When a Si atom (bonded to 4 O at 1.61 to 1.64 Å; 5.7 Å into the amorphous SiO2 from the interface) in a stack of monoclinic HfO2(001) on amorphous SiO2 is calculated with r2SCAN ΔSCF on HSE06 geometries (remark: atoms' shifts narrowly missed their lab check; one small model of the interface; the frozen core made Si's shifts 12% too large in test molecules), the Si 2p chemical shift from the average binding energy in the bulk-like region of the amorphous SiO₂ is 0.20 eV.